A neutral vacancy on the nickel sublattice in Fe5PtPdNi in No. 25 (pure-element reservoirs, 32-atom supercell) was studied in PBEsol, where its defect formation energy equals 2.06 eV.
Within PET-OMAD-S (machine-learned potential), potassium on the barium site in Ba2ZnAl7 in No. 115 (substitution level 1/8) is found to have a substitution energy of 1.60 eV.